Compound, Symmetry, System, Method, Result
Nd3ThN4, Pm-3m, -, r2SCAN+rVV10, formation energy from the elements -1.74 eV atom⁻¹
Li11Si6As5Te22, C2, "gap: HSE06, wavelength: 589, thickness: 30", "an independent-particle absorption spectrum (r2SCAN+rVV10, shifted to HSE06's gap)", calculated energy of the absorption threshold above the fundamental gap 0.17 eV; 589 nm refractive index 5.28; birefringence at a wavelength of 589 nm 1.347